{"formula": "hydroxylated monoclinic ZrO2(-111), with 4.5 bridging OH per nm²", "case": "surface Zr atom (bonded to 6 O, and to Cl of the adsorbate; 1.6 Å below the adsorbate-free surface's top heavy atom; one of 2 alike) beside intact adsorbed HfCl4, coverage 0.75 per nm²", "xc": "r²SCAN ΔSCF on r²SCAN+rVV10 geometries", "remark": "its lab check passed, but had no case like this; a bond of the surface opens; less sure for a transition metal in a compound", "Zr 3d5/2 relative binding energy (substrate line set to zero) [eV]": 0.13, "initial-state contribution to the Zr 3d5/2 core-level shift relative to the substrate peak [eV]": 0.10, "ΔBE_final(Zr 3d5/2) vs. substrate peak [eV]": 0.03}